First-principles data

According to PBE, a (001) slab of alpha-germanium (10.0-Å-thick slab passivated with hydrogen) has an IP of 4.72 eV. At the HSE06@PBE level, LiNaC2 [Imm2] shows a calculated direct gap E_g,dir of 4.762 eV. According to MACE-MPA-0 (machine-learned potential), MgZnSi2N4 [Pc] has a heat of formation of -1.05 eV atom⁻¹. According to SevenNet-l3i5+D3(BJ) (machine-learned potential), a neutral vacant Se site (VSe) (site 3 of 3) in WMoSSe3 [P3m1] (vs. pure elements, 24 atoms/cell) has a defect formation enthalpy ΔH_f of 2.64 eV. At the PBE level, a (11-20) slab of Zn5SSe4 [R3m] (8.0 Å thick film) shows an electron affinity χ of 3.85 eV. At the PBEsol level, a neutral N vacancy in Hf3N4 [Fd-3m] (28-atom cell, N-rich) (remark: doubtful) shows a defect formation enthalpy ΔH_f of 3.86 eV. According to PBEsol, MoW2Si6 [C222] (remark: doubtful) has a G_Hill of 158.3 GPa, a VRH-averaged elastic modulus E of 386.5 GPa, a Voigt-Reuss-Hill Poisson ratio ν_VRH of 0.220, a v_L (polycrystal) of 7.103 km/s, a polycrystalline shear wave velocity of 4.254 km/s and an elastic Debye temperature θ_D of 591.0 K. At the LDA level, cubic rhenium trioxide (remark: doubtful) shows a density of states within about 0.4 eV of the Fermi energy of 0.211 states/eV per atom. At the HSE06@PBE level, a two-dimensional (2D) nanosheet of antimony telluride [Pnma] (1 monolayer) shows an IP of 5.03 eV. According to PBEsol, SnGaAg4Cu2 [Amm2] (remark: doubtful: the cell and its end members may not have kept one structure) has a formation energy referenced to the P-6m2 phases of Cu6GaSn and Ag6GaSn of 54.59 meV atom⁻¹. At the r2SCAN level, SiGe [P21] shows a mixing energy relative to Ge and Si in the P43212 structure of 23.47 meV atom⁻¹. At the PBE level, a (010) slab of H-lanthanum borate [P21/m] (7.7 Å thick film) shows a surface energy γ of 0.98 J/m^2.